Computed values

1. C40 TaGe<sub>2</sub>: BLYP density of electronic states g(E) within roughly 0.2 eV on either side of the Fermi level 0.379 states/eV per atom
2. CoCu2 in I4/mmm, (001) surface, 5.5 Å film: DFT-PBEsol computed bandgap 0.00 eV
3. ZnSnN2 in R3m, (11-20) surface, 5.1 Å film: DFT-PBE average nearest-neighbor distance 1.981 angstrom, film thickness t from the outermost nuclear positions 3.528 angstrom, min. internuclear distance 1.936 angstrom
4. ZrHf<sub>2</sub>Se<sub>6</sub> in C2/m, ultrathin sheet, 2L: DFT (LDA) ionization potential (IP) 5.65 eV